[transition-state theory on r2SCAN-D4//PBE0-D3(BJ)] gas-phase reaction MoO2Cl2 + NH3 → MoO2Cl(NH2) + HCl (remark: not checked against measurements; the barrier from the reactants' complex may be much higher): log10 of the pseudo-first-order rate coefficient (s⁻¹) at 200 °C under 100 Pa of the co-reactant = -4.0, log10 of the pseudo-first-order rate coefficient (s⁻¹) at 300 °C under 100 Pa of the co-reactant = -2.8, log10 of the pseudo-first-order rate coefficient (s⁻¹) at 400 °C under 100 Pa of the co-reactant = -1.9
[transition-state theory on PBE0-D3(BJ)] gas-phase reaction TiBr4 + H2O → TiBr3(OH) + HBr (remark: not checked against measurements; the barrier from the reactants' complex may be much higher): log10 of the pseudo-first-order rate coefficient (s⁻¹) at 200 °C under 100 Pa of the co-reactant = -1.0, log10 of the pseudo-first-order rate coefficient (s⁻¹) at 300 °C under 100 Pa of the co-reactant = -0.1, log10 of the pseudo-first-order rate coefficient (s⁻¹) at 400 °C under 100 Pa of the co-reactant = 0.4
[transition-state theory on ωB97M-V//PBE0-D3(BJ)] gas-phase reaction Sn(NEtMe)4 + H2O → Sn(NEtMe)3(OH) + HNEtMe (remark: not checked against measurements; the reactants first form a complex; the barrier from the reactants' complex may be much higher): log10 of the pseudo-first-order rate coefficient (s⁻¹) at 200 °C under 100 Pa of the co-reactant = 1.0, log10 of the pseudo-first-order rate coefficient (s⁻¹) at 300 °C under 100 Pa of the co-reactant = 1.1, log10 of the pseudo-first-order rate coefficient (s⁻¹) at 400 °C under 100 Pa of the co-reactant = 1.2
[transition-state theory on ωB97M(2)//PBE0-D3(BJ)] gas-phase reaction IrCp(chd) + NH3 → Ir(NH2)(chd) + CpH, chd: 1,3-cyclohexadiene (remark: not checked against measurements; the saddle lies below the separated products; the barrier from the reactants' complex may be much higher): log10 of the pseudo-first-order rate coefficient (s⁻¹) at 200 °C under 100 Pa of the co-reactant = -17.2, log10 of the pseudo-first-order rate coefficient (s⁻¹) at 300 °C under 100 Pa of the co-reactant = -13.7, log10 of the pseudo-first-order rate coefficient (s⁻¹) at 400 °C under 100 Pa of the co-reactant = -11.3
[transition-state theory on PBE0-D3(BJ)] gas-phase reaction PMe3 + NH3 → PMe2(NH2) + CH4 (remark: not checked against measurements; the barrier from the reactants' complex may be much higher): log10 of the pseudo-first-order rate coefficient (s⁻¹) at 200 °C under 100 Pa of the co-reactant = -27.2, log10 of the pseudo-first-order rate coefficient (s⁻¹) at 300 °C under 100 Pa of the co-reactant = -21.9, log10 of the pseudo-first-order rate coefficient (s⁻¹) at 400 °C under 100 Pa of the co-reactant = -18.1
[transition-state theory on r2SCAN-D4//PBE0-D3(BJ)] the gas-phase reaction Ru(EtCp)Et(CO)2 + SiH4 → Ru(EtCp)H(CO)2 + SiH3Et (remark: not checked against measurements; oxidative addition wasn't searched): log10 of the pseudo-first-order rate coefficient (s⁻¹) at 200 °C under 100 Pa of the co-reactant = -29.8, log10 of the pseudo-first-order rate coefficient (s⁻¹) at 300 °C under 100 Pa of the co-reactant = -24.1, log10 of the pseudo-first-order rate coefficient (s⁻¹) at 400 °C under 100 Pa of the co-reactant = -20.1
[transition-state theory on ωB97M(2)//PBE0-D3(BJ)] gas-phase reaction Sb(NEt2)3 + H2O → Sb(NEt2)2(OH) + HNEt2 (remark: not checked against measurements; the barrier from the reactants' complex may be much higher): log10 of the pseudo-first-order rate coefficient (s⁻¹) at 200 °C under 100 Pa of the co-reactant = -1.0, log10 of the pseudo-first-order rate coefficient (s⁻¹) at 300 °C under 100 Pa of the co-reactant = -0.4, log10 of the pseudo-first-order rate coefficient (s⁻¹) at 400 °C under 100 Pa of the co-reactant = 0.0
[transition-state theory on r2SCAN-D4//PBE0-D3(BJ)] gas-phase reaction RuCpEt(CO)2 + NH3 → RuCp(NH2)(CO)2 + C2H6 (remark: not checked against measurements; the barrier from the reactants' complex may be much higher): log10 of the pseudo-first-order rate coefficient (s⁻¹) at 200 °C under 100 Pa of the co-reactant = -20.8, log10 of the pseudo-first-order rate coefficient (s⁻¹) at 300 °C under 100 Pa of the co-reactant = -16.7, log10 of the pseudo-first-order rate coefficient (s⁻¹) at 400 °C under 100 Pa of the co-reactant = -13.8
[transition-state theory on CCSD(T)//PBE0-D3(BJ)] gas-phase reaction Y(OMe)3 + H2O → Y(OH)(OMe)2 + MeOH (remark: not checked against measurements; the saddle lies below the separated products; the reactants first form a complex; the barrier from the reactants' complex may be much higher): log10 of the pseudo-first-order rate coefficient (s⁻¹) at 200 °C under 100 Pa of the co-reactant = 6.6, log10 of the pseudo-first-order rate coefficient (s⁻¹) at 300 °C under 100 Pa of the co-reactant = 6.7, log10 of the pseudo-first-order rate coefficient (s⁻¹) at 400 °C under 100 Pa of the co-reactant = 6.8
[transition-state theory on ωB97M-V//PBE0-D3(BJ)] gas-phase reaction SiH3(NMe2) + HF → SiH2F(NMe2) + H2 (remark: not checked against measurements; the barrier from the reactants' complex may be much higher): log10 of the pseudo-first-order rate coefficient (s⁻¹) at 200 °C under 100 Pa of the co-reactant = -8.6, log10 of the pseudo-first-order rate coefficient (s⁻¹) at 300 °C under 100 Pa of the co-reactant = -6.7, log10 of the pseudo-first-order rate coefficient (s⁻¹) at 400 °C under 100 Pa of the co-reactant = -5.3
[transition-state theory on ωB97M-V//PBE0-D3(BJ)] gas-phase reaction HfBr4 + H2O → HfBr3(OH) + HBr (remark: not checked against measurements; the barrier from the reactants' complex may be much higher): log10 of the pseudo-first-order rate coefficient (s⁻¹) at 200 °C under 100 Pa of the co-reactant = 1.3, log10 of the pseudo-first-order rate coefficient (s⁻¹) at 300 °C under 100 Pa of the co-reactant = 1.7, log10 of the pseudo-first-order rate coefficient (s⁻¹) at 400 °C under 100 Pa of the co-reactant = 2.0
[transition-state theory on ωB97M-V//PBE0-D3(BJ)] the gas-phase reaction In(OMe)3 + NH3 → In(NH2)(OMe)2 + MeOH (remark: not checked against measurements; the saddle lies below the separated products; the reactants first form a complex; the barrier from the reactants' complex may be much higher; at the collision or kT/h limit): log10 of the pseudo-first-order rate coefficient (s⁻¹) at 200 °C under 100 Pa of the co-reactant = 7.0
[transition-state theory on CCSD(T)//PBE0-D3(BJ)] gas-phase reaction Pt(MeCp)Me3 + H2O → Pt(MeCp)Me2(OH) + CH4 (remark: not checked against measurements; the barrier from the reactants' complex may be much higher): log10 of the pseudo-first-order rate coefficient (s⁻¹) at 200 °C under 100 Pa of the co-reactant = -18.4, log10 of the pseudo-first-order rate coefficient (s⁻¹) at 300 °C under 100 Pa of the co-reactant = -14.8, log10 of the pseudo-first-order rate coefficient (s⁻¹) at 400 °C under 100 Pa of the co-reactant = -12.2
[transition-state theory on CCSD(T)//PBE0-D3(BJ)] gas-phase reaction GeBr4 + H2O → GeBr3(OH) + HBr (remark: not checked against measurements; the barrier from the reactants' complex may be much higher): log10 of the pseudo-first-order rate coefficient (s⁻¹) at 200 °C under 100 Pa of the co-reactant = -8.6, log10 of the pseudo-first-order rate coefficient (s⁻¹) at 300 °C under 100 Pa of the co-reactant = -6.6, log10 of the pseudo-first-order rate coefficient (s⁻¹) at 400 °C under 100 Pa of the co-reactant = -5.1
[transition-state theory on CCSD(T)//PBE0-D3(BJ)] the gas-phase reaction Sn(NMe2)4 + H2S → Sn(NMe2)3(SH) + HNMe2 (remark: not checked against measurements; the reactants first form a complex; the barrier from the reactants' complex may be much higher): log10 of the pseudo-first-order rate coefficient (s⁻¹) at 200 °C under 100 Pa of the co-reactant = 3.3, log10 of the pseudo-first-order rate coefficient (s⁻¹) at 300 °C under 100 Pa of the co-reactant = 3.3, log10 of the pseudo-first-order rate coefficient (s⁻¹) at 400 °C under 100 Pa of the co-reactant = 3.3
[transition-state theory on r2SCAN-D4//PBE0-D3(BJ)] gas-phase reaction Al(OiPr)3 + NH3 → Al(NH2)(OiPr)2 + iPrOH (remark: not checked against measurements; the saddle lies below the separated products; the reactants first form a complex; the barrier from the reactants' complex may be much higher): log10 of the pseudo-first-order rate coefficient (s⁻¹) at 200 °C under 100 Pa of the co-reactant = 4.7, log10 of the pseudo-first-order rate coefficient (s⁻¹) at 300 °C under 100 Pa of the co-reactant = 5.7, log10 of the pseudo-first-order rate coefficient (s⁻¹) at 400 °C under 100 Pa of the co-reactant = 5.6